Simulation summary

The point defect $\mathrm{Mg_{Ge}}$ in GeSb$_{2}$Te$_{4}$ [#160] (1/4 substitution) was studied in r2SCAN+rVV10, where its cell parameter a equals 4.230 Å, its c-axis length equals 42.74 Å, its average nearest-neighbor distance at the 3-coordinate dopant site equals 2.849 Å and its ΔV/V (per-atom volumes) equals 0.002 %. Within r2SCAN meta-GGA, Ga substituting for Sn in Ta2SnO6 [C2/c] (1 in 4) is found to have a cell parameter a of 17.20 Å, a lattice constant b of 4.867 Å, a c-axis length of 5.547 Å, an average nearest-neighbor distance at the 4-coordinate dopant site of 2.048 Å and a ΔV/V (per-atom volumes) of -0.591 %.